Within HSE06, the complex formed by a Ti-for-Mg substitution and H at an interstitial site (Ti_Mg–H_i) in rocksalt MgO (charge -1, spin 1, about C3v symmetry, nucleus: Mg with 1 H at 1.79 Å and 6 O at 2.12 to 2.24 Å, 2.84 Å from the atom with the most spin, mean of 3 alike) (remark: the isotropic part lacks core polarization) is found to have a ²⁵Mg Fermi contact term a_iso of -0.28 MHz and an anisotropic ²⁵Mg hyperfine coupling constant b (A∥ = a + 2b) of -0.30 MHz.